Simulation summary

formula  space group  theory  result
CrB-type nickel monoboride  -  LDA (VWN)  density of states within about 0.2 eV of the Fermi level 0.289 states/eV per atom; mean Fermi velocity 4.435 10⁵ m/s
Cu3AgPd2  P4/mmm  DFT (LDA)  density of states within about 0.2 eV of the Fermi level 0.236 states/eV per atom